Simulation summary

| crystal | space group | method | average volume per atom [A^3/atom] |
|---|---|---|---|
| CuTaO3 | C2/m | r2SCAN+U+rVV10 | 12.3 |
| Ca2CuSbTe | P63/mmc | r2SCAN+rVV10 | 26.5 |
| Cu12SbAs3 | R3c | r²SCAN | 14.2 |
| Ba2SrTi2O7 | I4/mmm | r2SCAN+rVV10 | 13.7 |